First-principles data

Crystal	System	Theory	Remark	Result
Si(001)-(2×1):H surface with SB steps of the rebonded type, bare only at the reaction site	reaction SiHCl3(g) → SiHCl2* + Cl* (dissociative adsorption) at the two atoms of the upper terrace's last dimer (bare Si and bare Si), A = 4.73 nm² per surface cell	transition-state theory on RPBE//r²SCAN+rVV10	r2SCAN+rVV10 missed its lab check on barriers; a bare dimer is flat rather than buckled in some state	log10 of the rate of crossing the barrier in s⁻¹ (from the gas at 1 Torr, per free site, 400 °C) -2.7; log10 of the rate of crossing the barrier in s⁻¹ (from the gas at 1 Torr, per free site, 600 °C) -1.7; log10 of the rate of crossing the barrier in s⁻¹ (from the gas at 1 Torr, per free site, 800 °C) -1.1; log10 of the rate of crossing the barrier in s⁻¹ (from the gas at 1 Torr, per free site, 1000 °C) -0.7
atomic O adsorbed on Ir(111) precovered with 1.2 (MeCp) per nm²	in-plane cell area 1.61 nm²	rev-vdW-DF2	this method missed its lab check on clean surfaces; the clean surface's cell may differ in width	change in adsorption energy from the clean surface (positive if weaker) -0.01 eV
interstitial Cl in a stack of monoclinic ZrO$_2$(010) between TiN(001) electrodes with 5.5 extra O per nm²	separation of 2.3 Å from the electrode's top atomic plane facing interface 1, areal concentration 9.2×10¹³ cm⁻²	r2SCAN meta-GGA	one site in one model; only its sign was checked against measurements	shift of the electron barrier (positive if the effective work function rises) 0.06 eV
substrate-free ZrO$_2$ film with a thickness of 2 cation layers, cut parallel to the (001) plane of the polar Pca21 crystal	polar c axis, bare surfaces, positive and negative faces defined by the polarization before relaxation	HSE06 on r²SCAN+rVV10 geometries	not checked against measurements; the film left that phase as it relaxed, and what it became depends on the search	excess energy per surface area (mean of both faces, relative to the crystal) 1.166 J/m²; energy relative to the bulk monoclinic (P21/c) phase 1034.3 meV per cation; vacuum level at the polarization's positive face minus that at its negative face 0.00 eV